Q: What does DD-PBE0 on HSE06 geometries give for the C_O–Ti_In pair in bixbyite In2O3 in Ia-3, cubic (charge +2, spin 1/2, on the In site with 6 O at a mean 2.19 Å, about C1 symmetry, nucleus: In with 5 O at 2.16 to 2.20 Å and 1 C at 2.40 Å, 2.4 Å from the atom with the most spin) (remark: the isotropic part lacks core polarization)?
A: The indium-115 isotropic HFC constant is 384 MHz and the anisotropic ¹¹⁵In hyperfine interaction constant b (A∥ = a + 2b) is 26.2 MHz.